DFT results

According to r²SCAN, the (110) surface of Fe8Co (space group I4/mmm) has a specific surface energy of 2.6 J m⁻².
At the r²SCAN level, the (311) Ag$_3$ZrTe$_4$ surface (space group P$\bar{4}$3m, #215) shows a specific surface energy of 0.4 J m⁻².
At the r²SCAN level, the (100) surface of GdGaO3 (space group Pnma) shows a specific surface energy of 1.4 J m⁻².
According to r²SCAN, the (102) BeGeP$_2$ surface (space group I$\bar{4}$2d, #122) has a specific surface energy of 1.2 J m⁻².
At the r²SCAN level, the (100) surface of HfVTc (space group Imma) shows a specific surface energy of 2.9 J m⁻².
According to r²SCAN, the (132) GaO surface (space group Imm2, #44) has a specific surface energy of 1.2 J m⁻².
At the r²SCAN level, the (0001) FeTa$_4$S$_8$ surface (space group P6$_3$/mmc, #194) shows a specific surface energy of 0.5 J m⁻².
At the r²SCAN level, the (013) MgSiAsP surface (space group I2$_1$2$_1$2$_1$, #24) shows a specific surface energy of 0.9 J m⁻².